Simulation summary

crystal & space group & case & method & remark & result \\
\hline
bulk PdCl2 & Pnnm & etch reaction PdCl2(s) + H(Me2amd)(g) → PdCl(Me2amd)(g) + HCl(g) (Me2amd = N,N'-dimethylacetamidinate) & RPBE//r²SCAN+rVV10 & only r2SCAN+rVV10 has a lab check's verdict & overall energy of reaction per atom etched 1.04 eV \\
zircon-type ZrSiO$_{4}$ & - & silicon-site vanadium & r2SCAN & - & unpaired-electron count n$_{unp}$ at a net charge of +1 0.0; unpaired-electron count n$_{unp}$ at a net charge of 0 1; unpaired-electron count n$_{unp}$ at a net charge of -1 2; unpaired-electron count n$_{unp}$ at a net charge of -2 3; V local moment for q = 0 (PAW sphere) 0.89 μ_B; V local moment for q = -1 (PAW sphere) 1.72 μ_B \\
the gas-phase protolysis ScCl2F + HF → ScClF2 + HCl & - & - & CCSD(T)//ωB97X-D3(BJ) & the same calculation in ωB97M-V missed its lab check on transition metals' reaction enthalpies & enthalpy change of the reaction at 298 K -13.6 kJ/mol \\
originally adsorbate-free Si(100) with buckled dimer rows in p(2×2) order, with 0.8 S nm⁻² added by adsorption & - & 1.18 nm² cell & HSE06//r²SCAN+rVV10 & r2SCAN+rVV10 missed its lab check on level shifts & vacuum level offset between the modified and unmodified surfaces (modified minus unmodified), referenced to the bulk-like region of the slab 0.07 eV \\
second reaction intermediate (IM2) in the aqueous-phase In–As scission of the InAs model cluster In(OH)$_{2}$(H$_{2}$O)-AsH$_{2}$ by HBr & - & 3 further explicit waters, etchant at 1 mol/L, its parts already together, a path on which the metal first binds the new group; at this point: with the bond whole and a new group other than water on the metal & ωB97M-V/SMD//B3LYP-D4 & - & Wiberg bond index of the In–As bond to the leaving group 0.46; partial charge on the leaving arsenic from intrinsic atomic orbital analysis 0.28 e \\
2H-WSe$_{2}$ (P63/mmc) containing 2.0×10²¹ cm⁻³ substitutional F_Se defects (6.25% of Se sites) & - & bulk layered crystal, periodic array of neutral dopants, at the undoped r2SCAN+rVV10 lattice, site symmetry m & r²SCAN+rVV10 & not checked against measurements; another form is close in energy, and other methods may prefer it & mean nearest-neighbour distance of fluorine 2.378 Å; shortest nearest-neighbour bond length at the fluorine atom 2.169 Å; longest F nearest-neighbor bond length 2.797 Å; displacement of the F atom from its ideal lattice site 0.48 Å; total magnetic moment per dopant 1 μ_B; mean NN distance d$_{NN}$ of the replaced atom (undoped host) 2.533 Å \\
atomic H adsorbed on Si-terminated TaSi2(10-12) precovered with 11.8 Si per nm² & - & 1.53 nm² cell & rev-vdW-DF2 & - & total net Bader charge summed over the adsorbate atoms -0.61 e; change in work function due to adsorption -0.10 eV; upper end of the adsorbate's harmonic vibrational spectrum 2058 cm^-1 \\
(0001)-oriented β-Si$_{3}$N$_{4}$ with 6.0 NH$_{2}$ and 6.0 NH surface species per nm² & - & band of the symmetric N-H stretch of NH2 bonded to Hf and N (one mode per cell) at the reacting site after the step N-HfCl3* + N2H4 → N-HfCl2(NHNH2)* + HCl (earlier: HfCl4 binds at N-H and loses Cl as HCl), 1.5 nm² cell & PBEsol & not checked against measurements; the product may have lower forms & IR band intensity per simulation cell (electric field along the surface normal) 0.3 km/mol \\
I loss from adsorbed AlI$_{3}$ to give AlI$_{2}$* and I* on the Al/Ir termination of IrAl(110) after preadsorption of 7.8 Cl atoms nm⁻² & - & 1.02 nm² cell & harmonic transition-state theory on RPBE//rev-vdW-DF2 & the barrier may be too high, as the path starts above the reactants' lowest state; any barrier to entering the layer is left out; the saddle is mainly another motion than the bond's breaking; may be too fast, as any rise to the separated fragments isn't counted & log10 of the reactive uptake coefficient at 300 °C, excluding site blocking by the layer -17.4 \\
4H-SiC & P6$_{3}$mc & silicon-site silver (Ag$_{\mathrm{Si}}$), 4H polytype, hexagonal (h) Si site, charge -1, 2 unpaired electrons, no free-carrier scattering, 1e20 defects/cm³, averaged over directions & PBEsol (partly with r²SCAN force constants) + T-matrix and Boltzmann transport & the same calculation in r2SCAN missed its lab check on dopants that give free carriers; the defect's scattering is probably a little low; leaves out scattering by the defect's spin or reorientation; may not be converged in the phonon mesh; rough, as its electronic state depends on the k-points; the force constants are rough; sensitive to a small gap between the defect's levels & phonon thermal conductivity at 300 K with defect-induced force-constant changes but no mass difference 150 W/(m·K) \\
the reaction Ni(CH2CHCH2)(Cp)* → Ni(CH2CCH2)(Cp)* + H* on Ni-terminated δ-Ni2Si(100) (axes b < a < c) precovered with 5.7 CH3 per nm² & - & 1.05 nm² cell & harmonic transition-state theory on r²SCAN+rVV10//rev-vdW-DF2 & the same calculation in rev-vdW-DF2 missed its lab check on clean surfaces' barriers; the layer rearranges into a higher form than its reference, and a lower one may exist; any barrier to entering the layer is left out; may be too fast, as any rise to the separated fragments isn't counted & log10 of the reactive uptake coefficient at 300 °C, excluding site blocking by the layer -4.4 \\
amorphous 2:1:2 indium-gallium-zinc oxide & - & O atom (bonded to 1 In and 2 Ga; 3.24 Å from the defect) at an O vacancy (charge +2; the missing O was bonded to 2 In, 1 Ga and 1 Zn; nearest metals Ga at 1.6 Å, Zn at 1.9 Å, In at 2.5 Å, In at 2.7 Å and In at 3.3 Å) & r2SCAN & such values missed their lab check; a learned potential made the glass; includes a lasting rearrangement of the glass & ¹⁷O quadrupole coupling constant (C_Q) 6.01 MHz; η$_{Q}$ 0.41 \\
SiHCl$_{3}$* → SiHCl$_{2}$* + Cl* on NiSi$_{2}$(111), Si-terminated, 5.2 CH$_{2}$CHCH$_{2}$ nm⁻² precoverage & - & 1.15 nm² cell & harmonic transition-state theory on r²SCAN+rVV10//rev-vdW-DF2 & the same calculation in rev-vdW-DF2 missed its lab check on clean surfaces' barriers; the surface itself rearranges; the layer has a lower arrangement that the search missed; the search may have missed a lower arrangement of the layer; the barrier may be too low, as DFT didn't follow the whole path & log10 of the forward rate coefficient in s⁻¹ at 200 °C -13.6; log10 of the forward rate coefficient in s⁻¹ at 300 °C -9.0; log10 of the forward rate coefficient in s⁻¹ at 400 °C -5.8; log10 of the reverse rate constant in s⁻¹ at 300 °C, per site at unit coverages -7.5 \\
a Ge vacancy with added H near the interface of pseudomorphic Si0.5Ge0.5 on Si(001) & - & 3.5 Å into the Si0.5Ge0.5 from interface 1 & HSE06 & one site in one model; this method missed its lab check & isotropic 29Si hyperfine splitting constant of the atom bearing the most spin density, in the 0 charge state -348.3 MHz \\
YAG (Y$_{3}$Al$_{5}$O$_{12}$) & Ia$\bar{3}$d & oxygen-site carbon (C$_{\mathrm{O}}$) & DD-RSH-CAM & this charge state isn't settled & closest carbon–oxygen distance, charge state +6 1.23 Å; Δr(C) from the lattice site, q = +6 2.64 Å \\
amorphous In-Zn-O with In:Zn = 5:1 & - & O atom (bonded to 2 In and 1 Zn; 3.82 Å from the defect) at an O vacancy holding one H (charge -1; as H on metal; the missing O was bonded to 4 In; nearest metals In at 2.0 Å, In at 2.2 Å, In at 2.3 Å, In at 2.4 Å and Zn at 3.3 Å) & r2SCAN & such values missed their lab check; a learned potential made the glass; it may ionize in a larger cell; metals trap two of the electrons, and in HSE06 such forms are almost never as stable as charge +1 & ¹⁷O quadrupole coupling constant (C_Q) 4.49 MHz; η$_{Q}$ 0.52 \\
Ru at the Σ13 (510)[001] symmetric tilt grain boundary in fcc Cu & - & substituting for Cu, 1.02 solute atoms per nm² & PBEsol + Landauer transport & the same calculation in r2SCAN missed its lab check on pure metals' clean boundaries; what a magnetic solute adds depends strongly on the functional; the functionals differ on the solute's moment; may not be converged; its magnetic state is unsure & AR_↑ 0.523 fΩ m²; spin-down resistance-area product 0.523 fΩ m² \\
ordered Hf$_{0.5}$Zr$_{0.5}$O$_{2}$ & Pc & complex formed by zirconium-site lanthanum and hafnium-site strontium (La$_{\mathrm{Zr}}$–Sr$_{\mathrm{Hf}}$), an ordered alloy, in its lowest form at each charge & HSE06 & not checked against measurements & acceptor ionization energy (0/-) 0.79 eV; pressure coefficient of the (0/-1) transition level relative to the valence band maximum 2 meV/GPa; pressure dependence of the (0/-1) level depth below E$_{C}$, d(E$_{C}$ − E$_{T}$)/dP 9 meV/GPa \\
amorphous In-Ga-O with In:Ga = 3:1 & - & In atom (neighbours O at 2.11, 2.14, 2.15, 2.20, 2.24 and 2.30 Å; nearest metal Ga at 2.96 Å; 3.69 Å from the defect) at interstitial H (charge +1; as a hydroxyl; nearest metals In at 2.7 Å, In at 2.7 Å, In at 2.8 Å, In at 2.9 Å and In at 3.0 Å) & r2SCAN & such values missed their lab check, which had only other elements; a learned potential made the glass; includes a lasting rearrangement of the glass & C_Q(¹¹⁵In) 176 MHz; η$_{Q}$ 0.22 \\
trigonal Te & - & interstitial nitrogen (N$_{\mathrm{i}}$) & DD-RSH-CAM & an unsure finite-size correction; a lower state may be missing; unreliable, as a larger cell changes the relaxation energy greatly; this method missed its lab check on levels & relaxation energy for electron capture in charge state 0 0.48 eV \\
ordered Ga$_{0.875}$Al$_{0.125}$As & F$\bar{4}$3m & aluminum-site antimony (Sb$_{\mathrm{Al}}$), an ordered alloy & HSE06 & - & zero-phonon line energy E$_{ZPL}$ for capture of a hole by the defect with charge +1 0.86 eV; reorganisation energy λ for hole capture by a centre of charge +1 0.22 eV; ⟨ħω⟩ (h⁺ capture, initial q = +1) 23 meV; lower-bound Huang-Rhys factor for capture of a hole by the defect with charge +1 9.5; classical hole capture barrier (q = +1) 0.46 eV; emission maximum assuming radiative hole capture by a center of charge +1 0.64 eV \\
ordinary Si-O bond near the interface of Si$_{4}$O$_{5}$N$_{2}$ with Si(001) & - & 1.4 Å into the amorphous Si4O5N2 from interface 1, total charge 0, reaction: among the atoms of Si-O + HF, a step that breaks F-H and forms Si-F and O-H & r²SCAN + transition-state theory with a kT/h prefactor & one path at one site in one model; a more direct path may be much lower; not checked against measurements & log10(k$_{f}$/s⁻¹) with zero-point energy correction at 125 °C -7.5; log10(k$_{f}$/s⁻¹) with zero-point energy correction at 400 °C 1.1; zero-point-corrected log10 of the reverse reaction rate in s⁻¹ at 125 °C -1.0; zero-point-corrected log10 of the reverse reaction rate in s⁻¹ at 400 °C 4.9 \\
Mo((CH$_{3}$)$_{3}$CN)2* → Mo((CH$_{3}$)$_{3}$CN)* + (CH$_{3}$)$_{3}$CN* on Si-terminated Mo$_{5}$Si$_{3}$(110) & - & - & harmonic transition-state theory on r²SCAN+rVV10//rev-vdW-DF2 & the same calculation in rev-vdW-DF2 missed its lab check on barriers; no saddle, as the path falls straight to the products & log10 of the forward rate coefficient in s⁻¹ at 200 °C 12.6; log10 of the forward rate coefficient in s⁻¹ at 300 °C 12.5; log10 of the forward rate coefficient in s⁻¹ at 400 °C 12.4; log10 of the reverse rate constant in s⁻¹ at 300 °C, per site at unit coverages 10.1 \\
complex of one oxygen vacancy and 2 hydrogen atoms near the interface of orthorhombic-phase Hf$_{0.5}$Zr$_{0.5}$O$_{2}$(100) on amorphous SiO$_{2}$ & - & 5.7 Å into the amorphous SiO2 from interface 1 & r2SCAN & one site in one model; this method missed its lab check & O–H separation at charge state +2 0.961 Å; ω$_{e}$ of the O-H stretch, charge state +2 3836 cm^-1; anharmonic O-H stretch wavenumber, charge state +2 3671 cm^-1; O-D stretch frequency in the harmonic approximation, charge state +2 2792 cm^-1; anharmonic O-D LVM wavenumber, q = +2 2705 cm^-1 \\